First-principles data

Q: What does PET-OMAD-S+D3(BJ) (machine-learned potential) give for Mg3ZnGa2P2N8 (space group P1)?
A: The energy of formation is -0.91 eV/atom.

Q: What does r2SCAN+D3(BJ) give for AgPt5Mg6 (space group No. 10)?
A: The energy of formation is -0.81 eV/atom.

Task: estimate the r2SCAN+SOC result for Zn6HfSc2 (space group No. 191).
Answer: energy of formation -0.36 eV/atom

Task: estimate the PBEsol result for V5Ru2 (space group C2/m).
Answer: energy of formation -0.31 eV/atom

Task: estimate the r2SCAN+SOC result for Hf4Ru5Sn (space group P4/mmm) (remark: doubtful: it includes the strain energy of another functional's geometry).
Answer: energy of formation -0.74 eV/atom

Q: What does PET-MAD-S 1.6 (machine-learned potential) give for B4PAs2Sb (space group No. 160)?
A: The energy of formation is -0.02 eV/atom.

Q: What does HSE06 give for Cu3Fr3Sb2 (space group No. 166)?
A: The energy of formation is -0.27 eV/atom.

Q: What does PBEsol give for La18Ir3CoNi2 (space group P-1)?
A: The energy of formation is -0.19 eV/atom.

Task: estimate the rVV10 result for BiSb5Se6Te3 (space group No. 8).
Answer: energy of formation -0.20 eV/atom

Q: What does WC give for SrRu2O6 (space group P63/mcm) (remark: doubtful: it includes the strain energy of another functional's geometry)?
A: The energy of formation is -1.60 eV/atom.

Experiment gives V5Si3 (I4/mcm) a formation enthalpy of -0.5224 eV/atom (298 K).
Q: What does r2SCAN give for D8m pentavanadium trisilicide?
A: The energy of formation is -0.62 eV/atom.

Task: estimate the PBEsol result for TaMgN2 (space group No. 141).
Answer: energy of formation -1.23 eV/atom